[r2SCAN meta-GGA] amorphous indium gallium zinc oxide (In:Ga:Zn = 4:2:3 in atomic ratio) with interstitial hydrogen, hydroxyl form, q = +1, O bound to Ga/In at 1.93/2.28 Å, next-closest O to H 1.66 Å away (remark: a learned potential made the glass; this method's wavenumbers just missed their lab check): O-H stretching frequency in the harmonic approximation = 2845 cm⁻¹, O-H bond length = 1.010 angstrom, QB(H) = 0.62 e
[r2SCAN meta-GGA] amorphous indium gallium zinc oxide (In:Ga:Zn = 3:1:2 in atomic ratio) with interstitial hydrogen, charge -1, hydroxyl O bonded to Ga at 1.92 Å and In at 2.24 and 2.27 Å, next O at 1.46 Å from H (remark: a learned potential made the glass; this method's wavenumbers just missed their lab check): O-H stretching frequency in the harmonic approximation = 2285 cm⁻¹, O-H bond length = 1.041 angstrom, QB(H) = 0.63 e
[r2SCAN meta-GGA] amorphous indium gallium zinc oxide (In:Ga:Zn = 2:2:1 in atomic ratio) with interstitial hydrogen, q = -1, O–H group with O–In = 2.08, 2.26, 2.59 Å and H···O = 1.78 Å to the next O (remark: a learned potential made the glass; this method's wavenumbers just missed their lab check): O-H stretching frequency in the harmonic approximation = 3305 cm⁻¹, O-H bond length = 0.986 angstrom, QB(H) = 0.61 e
[r2SCAN meta-GGA] interstitial H in amorphous InGaZnO4 of low density (4.75 g/cm³), charge +1, as a hydroxyl whose O is bonded to Ga at 1.94 Å, Zn at 2.19 Å, Zn at 2.21 Å, with the next O 1.81 Å from H (remark: a learned potential made the glass; this method's wavenumbers just missed their lab check): O-H stretching frequency in the harmonic approximation = 3276 cm⁻¹, O-H bond length = 0.989 angstrom, QB(H) = 0.62 e
[r2SCAN meta-GGA] H interstitial in amorphous In-Zn-O (In:Zn = 5:1), charge -1, hydroxyl O bonded to Zn at 2.18 Å and In at 2.27 and 2.37 Å, next O at 2.16 Å from H (remark: a learned potential made the glass; this method's wavenumbers just missed their lab check): O-H stretching frequency in the harmonic approximation = 3622 cm⁻¹, O-H bond length = 0.970 angstrom, QB(H) = 0.55 e
[r2SCAN meta-GGA] H interstitial in amorphous In-Ga-O (In:Ga = 2:1), charge -1, hydroxyl O bonded to Ga at 2.02 Å and In at 2.14 and 2.48 Å, next O at 1.98 Å from H (remark: a learned potential made the glass; this method's wavenumbers just missed their lab check): O-H stretching frequency in the harmonic approximation = 3501 cm⁻¹, O-H bond length = 0.977 angstrom, QB(H) = 0.60 e
[r2SCAN meta-GGA] amorphous indium gallium zinc oxide (In:Ga:Zn = 2:1:2 in atomic ratio) with interstitial hydrogen, q = -1, H attached to an O that binds Zn at 2.06 Å, Zn at 2.10 Å and In at 2.14 Å, with the second-nearest O 1.62 Å from H (remark: a learned potential made the glass; this method's wavenumbers just missed their lab check): O-H stretching frequency in the harmonic approximation = 3037 cm⁻¹, O-H bond length = 0.999 angstrom, QB(H) = 0.63 e
[r2SCAN meta-GGA] H interstitial in amorphous In-Ga-O (In:Ga = 1:2), q = -1, H attached to an O that binds Ga at 1.92 Å, Ga at 2.13 Å and In at 2.42 Å, with the second-nearest O 1.56 Å from H (remark: a learned potential made the glass; this method's wavenumbers just missed their lab check): O-H stretching frequency in the harmonic approximation = 3123 cm⁻¹, O-H bond length = 0.991 angstrom, QB(H) = 0.62 e
[r2SCAN meta-GGA] H interstitial in amorphous Ga-Zn-O (Ga:Zn = 1:1), +1 charge, hydroxyl H on an O linked to Ga at 1.88, 1.90 Å, next O at 1.73 Å from H (remark: a learned potential made the glass; this method's wavenumbers just missed their lab check): O-H stretching frequency in the harmonic approximation = 2994 cm⁻¹, O-H bond length = 1.003 angstrom, QB(H) = 0.64 e
[r2SCAN meta-GGA] amorphous indium gallium zinc oxide (In:Ga:Zn = 3:2:1 in atomic ratio) with interstitial hydrogen, charge +1, hydroxyl O bonded to Ga at 2.02 Å and In at 2.17 and 2.21 Å, next O at 1.68 Å from H (remark: a learned potential made the glass; this method's wavenumbers just missed their lab check): O-H stretching frequency in the harmonic approximation = 3098 cm⁻¹, O-H bond length = 0.994 angstrom, QB(H) = 0.62 e
[r2SCAN meta-GGA] amorphous indium gallium zinc oxide (In:Ga:Zn = 10:1:1 in atomic ratio) with interstitial hydrogen, q = -1, O–H group with O–In = 2.19, 2.19, 2.40 Å and H···O = 2.0 Å to the next O (remark: a learned potential made the glass; this method's wavenumbers just missed their lab check): O-H stretching frequency in the harmonic approximation = 3609 cm⁻¹, O-H bond length = 0.971 angstrom, QB(H) = 0.59 e
[r2SCAN meta-GGA] interstitial H in amorphous In-Ga-Zn oxide (In:Ga:Zn = 3:1:1), charge -1, as a hydroxyl whose O is bonded to In at 2.25 Å, In at 2.37 Å, with the next O 2.77 Å from H (remark: a learned potential made the glass; this method's wavenumbers just missed their lab check): O-H stretching frequency in the harmonic approximation = 3701 cm⁻¹, O-H bond length = 0.968 angstrom, QB(H) = 0.54 e